Simulation summary

Q: What does r2SCAN on r2SCAN+rVV10 geometries give for a surface Mo atom (bonded to 10 Mo, and to C of the adsorbate; level with the adsorbate-free surface's top heavy atom; one of 4 alike) beside the adsorbed product of the step AlMe2* → AlMe* + Me* (earlier: AlMe3 monomer dissociates at its bond to Me) on adsorbate-free Mo (110) facet (adsorbed at an areal density of 0.89/nm²) (remark: the product may have lower forms)?
A: The Mo Bader charge (ground state) is 0.14 e, the Bader charge of Mo with the core hole (hole charge included) is -0.30 e and the spread of the Mo 3d5/2 initial-state shifts across like atoms (highest minus lowest) is 0.08 eV.